Within PBE, tetragonal Sr₂RuTaO₆ (space group P4/mmm) is found to have a volume of 13 Å³ per atom.
Within vdW-DF, tetragonal MgZrO₃ (space group P4mm) (remark: doubtful) is found to have a hole mass (harmonic mean over directions) of 1.681 m_e.